crystal & space group & system & theory & result \\
\hline
IrPtTaZn & #119 & - & optB86b-vdW & density of states within about 0.2 eV of the Fermi level 0.281 states/eV per atom; mean Fermi velocity 3.148 10⁵ m/s \\
CN$_4$Ru$_2$W$_3$ & #156 & - & DFT (r2SCAN) & density of states within about 0.2 eV of the Fermi level 0.351 states/eV per atom; spin polarisation near the Fermi level -15.22 %; largest spin moment on one atom 1.121 μB \\
NiCu2In4 & R-3m & +3% biaxial strain in the (0001) plane, other dimensions held & DFT-PBEsol & density of states within about 0.2 eV of the Fermi level 0.451 states/eV per atom; energy relative to the unstrained cell 17.14 meV/atom; mean in-plane stress, positive in tension 4.527 GPa \\
Ba2CuIn & Fm-3m & - & DFT (r2SCAN) & density of states within about 0.2 eV of the Fermi level 0.896 states/eV per atom; mean Fermi velocity 3.805 10⁵ m/s \\
TaW$_4$ & #166 & -1% isotropic strain within the (11-20) plane & r2SCAN+SOC & density of states within about 0.2 eV of the Fermi level 0.352 states/eV per atom; energy relative to the unstrained cell 5.225 meV/atom; mean in-plane stress, positive in tension -5.210 GPa \\
Hf3SSe4Te & P3m1 & +0.5% uniaxial strain along [11-20] & r2SCAN+D3(BJ) & density of states within about 0.2 eV of the Fermi level 0.146 states/eV per atom; energy relative to the unstrained cell 0.228 meV/atom; uniaxial stress, positive in tension 0.568 GPa \\
CaCdMgSi2 & I-4m2 & - & hybrid DFT (HSE06) & density of states within about 0.2 eV of the Fermi level 0.213 states/eV per atom; shear modulus (Hill average) 31.54 GPa; Young's modulus (Hill average) 80.52 GPa; elastic constant C11 116.0 GPa; elastic constant C12 21.54 GPa; elastic constant C13 35.36 GPa \\
BaInPdSn & #160 & - & SCAN & density of states within about 0.2 eV of the Fermi level 0.494 states/eV per atom; mean Fermi velocity 5.499 10⁵ m/s \\
Pt$_2$W & #139 & fixed TaPt$_2$ cell & hybrid DFT (HSE06) & density of states within about 0.2 eV of the Fermi level 0.271 states/eV per atom; mean Fermi velocity 2.994 10⁵ m/s \\
LaYPt2 & Amm2 & - & hybrid DFT (HSE06) & density of states within about 0.2 eV of the Fermi level 0.556 states/eV per atom; mean Fermi velocity 5.448 10⁵ m/s \\
Ca4Au & Pm-3m & on the lattice of Ca4Ni & DFT (r2SCAN) & density of states within about 0.2 eV of the Fermi level 0.894 states/eV per atom; Drude plasma energy (mean over directions) 3.444 eV; resistivity times mean free path, ρλ (mean over directions) 20.94 10⁻¹⁶ Ω m² \\
Hf$_2$SeTe$_5$Zr & #156 & pressurized to 4 GPa & SCAN+rVV10 & density of states within about 0.2 eV of the Fermi level 0.257 states/eV per atom \\